Computed values

Q: What does rev-vdW-DF2 give for ring-C6 adsorbed on Ni-terminated δ-Ni2Si(100) (axes b < a < c) (ring-C6: a ring of bare carbon atoms)?
A: The d(C_ads–Si_surf), shortest is 1.95 angstrom, the d(C_ads–Ni_surf), shortest is 1.92 angstrom and the max. C-C bond length (adsorbate) is 1.54 angstrom.

Task: estimate the rev-vdW-DF2 result for HCO on (010)-oriented NiSi with a mixed Ni/Si terminating layer (crystal axes chosen so that b < a < c).
Answer: d(C_ads–Si_surf), shortest 1.86 angstrom, d(C_ads–Ni_surf), shortest 2.11 angstrom, d(O_ads–Si_surf), shortest 1.69 angstrom, d(C–H) in the adsorbate 1.10 angstrom and d(C–O) in the adsorbate 1.38 angstrom

Q: What does rev-vdW-DF2 give for CH2CHCH on the Si-terminated (111) surface of NiSi2?
A: The d(C_ads–Si_surf), shortest is 1.88 angstrom, the r_max(C–H), adsorbate-internal bonds is 1.11 angstrom and the max. C-C bond length (adsorbate) is 1.51 angstrom.

Task: estimate the rev-vdW-DF2 result for CH2 adsorbed on C49 TiSi2(021) with Si termination (a < c < b setting).
Answer: d(C_ads–Si_surf), shortest 1.84 angstrom, d(C_ads–Ti_surf), shortest 2.22 angstrom and d(C–H) in the adsorbate 1.10 angstrom

Q: What does rev-vdW-DF2 give for CH3CH2CH2C adsorbed on Ru/Si-terminated CsCl-type RuSi(110)?
A: The d(C_ads–Si_surf), shortest is 1.84 angstrom, the d(C_ads–Ru_surf), shortest is 2.09 angstrom and the max. C-C bond length (adsorbate) is 1.54 angstrom.

Task: estimate the rev-vdW-DF2 result for the HCN adsorbate on a tetragonal MoSi2(112) slab with Si termination and a pre-existing Si adlayer of 16.9 atoms/nm² (supercell area of 1.24 nm²) (remark: the surface itself rearranges; the layer rearranges into a lower form than its reference; the layer has a lower arrangement that the search missed).
Answer: d(C_ads–Si_surf), shortest 1.95 angstrom, d(N_ads–Si_surf), shortest 1.76 angstrom, d(C–H) in the adsorbate 1.11 angstrom and d(C–N) in the adsorbate 1.28 angstrom

Task: estimate the rev-vdW-DF2 result for CH3C(C)CH2 on the Si-terminated (10-12) surface of TaSi2 (remark: the surface itself rearranges).
Answer: d(C_ads–Si_surf), shortest 1.87 angstrom, d(C_ads–Ta_surf), shortest 2.22 angstrom, max. C-C bond length (adsorbate) 1.51 angstrom and r_max(C–H), adsorbate-internal bonds 1.11 angstrom

Q: What does rev-vdW-DF2 give for CH3CNCH3 on the mixed cobalt/silicon-terminated CoSi2 (110) surface?
A: The d(C_ads–Si_surf), shortest is 1.88 angstrom, the d(N_ads–Si_surf), shortest is 1.86 angstrom, the d_C–C of the adsorbed species is 1.49 angstrom and the r_max(C–N), adsorbate-internal bonds is 1.47 angstrom.

Q: What does rev-vdW-DF2 give for CH3 adsorbed on Si-terminated PtSi(011) (axes b < a < c)?
A: The d(C_ads–Si_surf), shortest is 1.88 angstrom and the d(C–H) in the adsorbate is 1.10 angstrom.

Task: estimate the rev-vdW-DF2 result for C2H4 adsorbed on Co/Si-terminated CoSi(100) precovered with 15.4 Si per nm² (1.17 nm² cell) (remark: the surface itself rearranges).
Answer: d(C_ads–Si_surf), shortest 1.91 angstrom, d(C–H) in the adsorbate 1.10 angstrom and d_C–C of the adsorbed species 1.54 angstrom